First-principles data

Li2GeTe3 (Imm2) was studied in HSE06, where its computed least direct gap equals 0.72 eV, its density equals 4.31 g/cm³ and its energy above competing phases equals 27 meV/atom. In the lab, SrF2 (Pnma) shows a refractive index of 1.482 (at 589 nm, 9-coordinate polymorph). Within HSE06, of the electrons alone, at long wavelengths, cotunnite SrF2 is found to have a birefringence of 0.001 and a refractive index of 1.492. Cs2AlH5 (I4mm) was studied in r2SCAN, where its volume equals 20.6 Å³/atom. Au5Cu (P4/mmm, #123) was studied in PBEsol with the coupling to phonons, where its Sommerfeld coefficient γ equals 4.81 mJ/(mol K²). Within r2SCAN+D4, Bi2IBr (C2/m, #12) is found to have a density of 6.68 g/cm³. Within PBEsol, LiPd3H4 (Pm-3m) is found to have a volume of 8.1 Å³/atom. Within r2SCAN+rVV10, averaged at 300 K, Mg2BiI (R-3m) is found to have a mean hole mass of 0.73 mₑ. Within r2SCAN, AcThP2 (R-3m) is found to have a density of 7.73 g/cm³, an energy above competing phases of 3 meV/atom, a cohesive energy of 5.80 eV/atom and a states at Fermi level of 0.38 per eV per atom.